First-principles data

formula & symmetry & system & theory & remark & surface energy γ [J/m^2] \\
\hline
IrPt(010) slab & Pmmn & 11.6 Å thick film & DFT-r2SCAN & doubtful: it includes the strain energy of another functional's geometry & 2.60 \\
Be4CdS3Se2(11-20) slab & R3m & 5.4 Å thick film & MACE-MPA-0 (machine-learned potential) & - & 0.35 \\
HfO6Sr2Zr(100) slab & I4/m & 11.6 Å thick film & DFT-PBE & - & 1.09 \\
CoPW(001) slab & Pnma & 13.5 Å thick film & r2SCAN+rVV10 & doubtful: it includes the strain energy of another functional's geometry & 2.95 \\
hcp metallic rhodium(0001) slab & P63/mmc & 6.5 Å thick film & DFT-PBEsol & - & 2.38 \\
C54 titanium digermanide(100) slab & - & 5.0 Å thick film & MACE-MPA-0 (machine-learned potential) & - & 1.38 \\
hexagonal cadmium(II) sulfide(10-10) slab & - & 7.2 Å thick film & PET-OMAD-S+D3(BJ) (machine-learned potential) & - & 0.59 \\
chalcopyrite zinc silicon phosphide(110) slab & I-42d & 3.8 Å thick film & SevenNet-0 (machine-learned potential) & - & 0.53 \\
CdNa(010) slab & Pmmn & 7.8 Å thick film & DFT-PBEsol & - & 0.33 \\
NbSi4Ti(110) slab & F222 & 8.3 Å thick film & PW91 & doubtful: it includes the strain energy of another functional's geometry & 2.30 \\
Pd6GeSi2 & P-62m & (10-10) surface, 5.7 Å film & DFT-PBEsol & - & 1.75 \\
YNbO4 & P2/c & (001) surface, 5.3 Å film & MACE-MPA-0+D3(BJ) (machine-learned potential) & - & 1.04 \\
hcp rhenium(10-10) slab & P63/mmc & 11.9 Å thick film & EAM (force field) & - & 2.43 \\
CsCl-type AuMg(110) slab & - & 9.2 Å thick film & optB86b-vdW & doubtful: it includes the strain energy of another functional's geometry & 1.05 \\
GdScSi2(010) slab & Amm2 & 6.3 Å thick film & DFT-PBE & - & 1.57 \\
hexagonal sodium bismuthide(0001) slab & P63/mmc & 14.4 Å thick film & DFT (LDA) & - & 0.35 \\
beta-antimony(III,V) oxide(001) slab & - & 3.9 Å thick film & DFT (LDA) & doubtful: it includes the strain energy of another functional's geometry & 1.16 \\
MgZnO2 & R-3m & (10-10) surface, 4.3 Å film & SevenNet-l3i5 (machine-learned potential) & - & 1.65 \\
CN3Ti8(100) slab & Cmmm & 7.0 Å thick film & DFT-r2SCAN & doubtful: it includes the strain energy of another functional's geometry & 2.58 \\
Mg2N4SiSn(100) slab & I-4 & 7.1 Å thick film & DFT-PBEsol & - & 2.98 \\
Co2GeSi & P21 & (100) surface, 17.9 Å film & DFT (LDA) & doubtful: it includes the strain energy of another functional's geometry & 1.91 \\
TaMoCN & P3m1 & (11-20) surface, 7.3 Å film & PET-MAD-S 1.6 (machine-learned potential) & - & 2.56 \\
vacancy-ordered double perovskite Rb2SnCl6 & Fm-3m & (111) surface, 11.7 Å film & PET-OMAD-S (machine-learned potential) & - & 0.05 \\
HfZrAl6 & I4mm & (100) surface, 9.9 Å film & DFT-PBEsol & - & 1.86 \\
MoW3(0001) slab & R-3m & 5.5 Å thick film & EAM (force field) & - & 3.17 \\
gallium(III) nitride (GaN) & - & (10-10) surface plane, 8.3 Å thick film & r2SCAN+D4 & doubtful: it includes the strain energy of another functional's geometry & 2.08 \\
MgGeP2 & I-42d & (110) surface, 4.1 Å film & SevenNet-0 (machine-learned potential) & - & 0.54 \\
Ti2SiGe & C2/m & (100) surface, 6.5 Å film & DFT (LDA) & doubtful: it includes the strain energy of another functional's geometry & 1.30 \\
delafossite copper indium oxide(10-10) slab & R-3m & 5.8 Å thick film & DFT-PBEsol & doubtful: it includes the strain energy of another functional's geometry & 1.31 \\
bromellite (beryllia) & - & (11-20) surface plane, 5.4 Å thick film & DFT-PBEsol & - & 1.56 \\
Al4AsP2Sb(010) slab & Cm & 8.1 Å thick film & PET-OMAD-S (machine-learned potential) & - & 0.74 \\
C3Si(11-20) slab & R3m & 5.7 Å thick film & DFT-PBE & - & 1.06 \\